Calculated properties

| Compound | System | Theory | Remark | Result |
|---|---|---|---|---|
| bare amorphous InGaZnO$_4$ substrate | As atom (bonded to 3 H, and to Zn of the surface) of intact adsorbed AsH3, surface coverage 0.86 nm⁻² | r2SCAN ΔSCF on r2SCAN+rVV10 geometries | its lab check passed, but had no case like this; one small patch, and a learned potential made the glass; its calibration, in a metal, may not carry over | BE(As 3d5/2) relative to E$_{vac}$ of the surface prior to adsorption (single-line experimental calibration) 49.67 eV |
| gaseous triethoxyarsine (As(OEt)3) | As atom (bonded to 3 O), isolated molecular species | r2SCAN ΔSCF on r2SCAN+rVV10 geometries | its lab check passed, but lacked some of these elements; its calibration, in a metal, may not carry over | As 3d5/2 core-electron binding energy (CEBE) relative to vacuum after calibration to a single measured line 49.51 eV |
| clean In$_{0.5}$Ga$_{0.5}$As(110) slab | surface As atom (bonded to 2 Ga and In; 0.2 Å below the surface's top heavy atom; one of 3 alike) | HSE06 ΔSCF on r2SCAN+rVV10 geometries | its lab check passed, but had no case like this; the alloy is an ordered stand-in; its calibration, in a metal, may not carry over | As 3d5/2 core-electron binding energy (CEBE) relative to vacuum after calibration to a single measured line 45.33 eV |
| adsorbate-free cubic-phase TaN(100) with structural distortion | As atom (in AsH2; bonded to 2 H, and to 2 Ta of the surface) of reacted AsH3 (split into AsH2 (on Ta) and H (on Ta)), surface coverage 0.65 nm⁻² | PBEsol ΔSCF on r2SCAN+rVV10 geometries | its lab check passed, but had no case like this; the thin slab distorts; the surface is metastable, as it has a lower form; the slab is probably too thin, so it may be 0.4 eV off; its calibration, in a metal, may not carry over; other products may be lower | As 3d5/2 binding energy (referenced to the Fermi level, calibrated to one measured line) 41.81 eV |
| clean GaAs(110) slab | surface As atom (bonded to 3 Ga, and to Zn of the adsorbate; 0.2 Å below the adsorbate-free surface's top heavy atom) beside reacted ZnEt2 (split into C2H5Zn (on As) and C2H5 (on Ga)), surface coverage 0.74 nm⁻² | PBEsol ΔSCF on r2SCAN+rVV10 geometries | its lab check passed, but had no case like this; its calibration, in a metal, may not carry over; other products may be lower | BE(As 3d5/2) relative to E$_{vac}$ of the surface prior to adsorption (single-line experimental calibration) 45.85 eV |
| clean RuAl(110) slab | As atom (in AsH; bonded to H, and to 2 Ru and Al of the surface) of reacted AsH3 (split into AsH (on Al and Ru) and 2 × H (on Ru)), surface coverage 1.00 nm⁻² | r2SCAN ΔSCF on r2SCAN+rVV10 geometries | its lab check passed, but had no case like this; its calibration, in a metal, may not carry over; other products may be lower | As 3d5/2 binding energy (referenced to the Fermi level, calibrated to one measured line) 40.48 eV |
| bare Mo(110) | As atom (bonded to 4 Mo of the surface) of reacted AsH3 (split into As (on Mo) and 3 × H (on Mo)), coverage 0.89 per nm² | r2SCAN ΔSCF on r2SCAN+rVV10 geometries | its lab check passed, but had no case like this; its calibration, in a metal, may not carry over; other products may be lower | As 3d5/2 binding energy (referenced to the Fermi level, calibrated to one measured line) 40.07 eV |
| clean Co(0001) | As atom (bonded to 3 Co of the surface) of reacted AsH3 (split into As (on Co) and 3 × H (on Co)), surface coverage 1.19 nm⁻² | PBEsol ΔSCF on r2SCAN+rVV10 geometries | its lab check passed, but had no case like this; its calibration, in a metal, may not carry over; other products may be lower | As 3d5/2 binding energy (referenced to the Fermi level, calibrated to one measured line) 40.33 eV |
| clean Si-Co-Si trilayer-terminated CoSi$_2$(111) | As atom (bonded to 3 H, and to Co of the surface) of intact adsorbed AsH3, surface coverage 0.91 nm⁻² | r2SCAN ΔSCF on r2SCAN+rVV10 geometries | its lab check passed, but had no case like this; its calibration, in a metal, may not carry over | As 3d5/2 binding energy (referenced to the Fermi level, calibrated to one measured line) 42.53 eV |
| gaseous tris(dimethylamino)arsine (As(NMe2)3) | As atom (bonded to 3 N), isolated molecular species | HSE06 ΔSCF on r2SCAN+rVV10 geometries | its lab check passed, but lacked some of these elements; its calibration, in a metal, may not carry over | As 3d5/2 core-electron binding energy (CEBE) relative to vacuum after calibration to a single measured line 48.22 eV |
| clean NiAl(110) slab | As atom (in AsH; bonded to H, and to 2 Ni and 2 Al of the surface) of reacted AsH3 (split into AsH (on Al and Ni) and 2 × H (on Ni)), surface coverage 1.08 nm⁻² | r2SCAN ΔSCF on r2SCAN+rVV10 geometries | its lab check passed, but had no case like this; its calibration, in a metal, may not carry over; other products may be lower | As 3d5/2 binding energy (referenced to the Fermi level, calibrated to one measured line) 40.95 eV |
| clean Ir(111) | As atom (bonded to 3 Ir of the surface) of reacted AsH3 (split into As (on Ir) and 3 × H (on Ir)), surface coverage 0.98 nm⁻² | PBEsol ΔSCF on r2SCAN+rVV10 geometries | its lab check passed, but had no case like this; its calibration, in a metal, may not carry over; other products may be lower | As 3d5/2 binding energy (referenced to the Fermi level, calibrated to one measured line) 40.80 eV |
| gaseous arsenic trichloride (AsCl3) | As atom (bonded to 3 Cl), isolated molecular species | RPBE ΔSCF on r2SCAN+rVV10 geometries | its lab check passed, but lacked some of these elements; its calibration, in a metal, may not carry over | As 3d5/2 core-electron binding energy (CEBE) relative to vacuum after calibration to a single measured line 51.24 eV |